Computed values

* Zn2(BO3)Br [R-3c]: DFT-r2SCAN formation energy -1.9 eV per atom